orthorhombic BiInS3 in Ama2 by r2SCAN and r2SCAN+rVV10 => highest polar LO phonon frequency 299 cm-1
monoclinic MnTiO4 in P21/c by r2SCAN+U and HSE06 => highest polar LO phonon frequency 809 cm-1
MgZnSe2 in P-4m2 by r2SCAN and r2SCAN+rVV10 => highest polar LO phonon frequency 351 cm-1
MgGaAlTe3Se in P1 by r2SCAN and r2SCAN+rVV10 => highest polar LO phonon frequency 357 cm-1
monoclinic RbSbB2O6 in Cc by r2SCAN meta-GGA => highest polar LO phonon frequency 1491 cm-1
hexagonal La3AuSnS7 in P63 by r2SCAN meta-GGA => highest polar LO phonon frequency 396 cm-1
monoclinic K2CoO2 in P21/c by r2SCAN+U and HSE06 => highest polar LO phonon frequency 752 cm-1
orthorhombic BaZnSnS4 in Fdd2 by r2SCAN and r2SCAN+rVV10 => highest polar LO phonon frequency 392 cm-1
Y2AgF7 in R-3m by r2SCAN meta-GGA => highest polar LO phonon frequency 575 cm-1
monoclinic barium trimolybdate in P21/c by r2SCAN meta-GGA => highest polar LO phonon frequency 1003 cm-1
Bi2Pd(SeO3)4 in P21/c by r2SCAN meta-GGA => highest polar LO phonon frequency 834 cm-1
monoclinic SrCoRuO5 in C2/c by r2SCAN+U and HSE06 => highest polar LO phonon frequency 784 cm-1